First-principles data

Rb4MgBr6 (R-3c)
functional: r2SCAN+rVV10
energy separation ΔE to the next valence band: 0.00 eV

Na2AgCrCl6 (P21/c)
functional: r2SCAN+U
μ_0M_s: 0.16 T

ordered Ba1.5Sr0.5Au (C2/m, no. 12)
functional: r2SCAN+rVV10
mean net atomic charge of Ba from Bader analysis: 0.87 e
mean net atomic charge of Sr from Bader analysis: 0.88 e
mean net atomic charge of Au from Bader analysis: -1.75 e

KNaRu2O8 (C2/m, no. 12)
functional: DFT-HSE06
calculated direct gap E_g^dir: 1.19 eV

Y2NiPtSi4 (Amm2, no. 38)
functional: DFT-r2SCAN
mean imaginary dielectric constant ε₂ due to interband transitions at wavelengths of 800 to 2500 nm: 29

SrAu9Al2 (I41/amd)
functional: DFT-r2SCAN
average atomic basin volume of strontium from Bader analysis: 18.8 Å^3
average atomic basin volume of gold from Bader analysis: 21.5 Å^3
average atomic basin volume of aluminum from Bader analysis: 7.2 Å^3

Y2Rh4GaGe3 (P-4m2, no. 115)
functional: DFT-r2SCAN
volume-normalized absorption cross section of a small nanosphere in water (400–700 nm): 21 μm²/μm³
volume-normalized absorption cross section of a small nanosphere in water (700–1350 nm): 6.2 μm²/μm³

C2H5Cd2N5O8S2 (P-1, no. 2)
functional: r2SCAN+rVV10
mean net atomic charge of Cd from Bader analysis: 1.43 e
mean net atomic charge of C from Bader analysis: 1.70 e
mean net atomic charge of O from Bader analysis: -1.41 e
mean net atomic charge of N from Bader analysis: -1.12 e
mean net atomic charge of H from Bader analysis: 0.49 e
mean net atomic charge of S from Bader analysis: 4.07 e

Mg2Nb2O7 (P-1, no. 2)
functional: DFT-r2SCAN
rigidity modulus: 42.2 GPa
modulus of elasticity: 109 GPa
Poisson's ratio (μ): 0.29
crystal density: 4.12 g/cm³
K: 82.1 GPa
A^U: 0.89

Mn5Rh6Sn (Immm, no. 71), 119Sn Mössbauer effect
functional: DFT-r2SCAN
isomer shift (IS) at the Sn site relative to CaSnO3 or SnO2: 1.32 mm/s
quadrupole splitting (QS) at the Sn site: 0.08 mm/s
main component V_zz of the EFG tensor at Sn: -0.98 ×10²¹ V/m²
EFG asymmetry (Sn): 0.36

Yb2Be2NiSi2O10 (P2_1/c, no. 14)
functional: r2SCAN+U
average volume per atom: 10.0 Å³/atom

GaSnO2F (P4mm, no. 99)
functional: DFT-r2SCAN
energy separation ΔE to the next valence band: 2.87 eV

Ba2SrZn2Ga2 (R-3m)
functional: r2SCAN+rVV10
calculated band gap E_g: 0.00 eV

Mg2Sn2AsP3 (C2)
functional: r2SCAN+rVV10 shifted to the HSE06 gap
calculated E_onset − E_g: 0.10 eV
absorption threshold for vertical transitions at α = 10 μm⁻¹: 2.68 eV
direct absorption coefficient at 589 nm: 2.2 per μm
ideal solar conversion efficiency of a 0.5 micron thick PV cell without phonon-assisted absorption: 21.4 %

Ti3In (Pm-3n)
functional: DFT-r2SCAN
CIELAB lightness L*: 80
color coordinate a*: 3
CIELAB yellow-blue coordinate b*: 6
CIELAB chroma C*: 7

BaAlF6 (R-3m, no. 166)
functional: DFT-r2SCAN
average volume per atom: 13.5 Å³/atom